compound, case, functional, remark, lattice constant a [angstrom]
"lithium and tantalum co-doped GaN, rocksalt phase, at 16.7% and 16.7% of the cation sites, respectively", "fully relaxed Ga32Li8Ta8N48 supercell, one special quasi-random structure", DFT-LDA, not checked against measurements, 4.234
"magnesium and germanium co-doped AlN, rocksalt phase, at 8.33% and 8.33% of the cation sites, respectively", "fully relaxed Al40Mg4Ge4N48 supercell, one special quasi-random structure", GGA-PBEsol, not checked against measurements, 4.077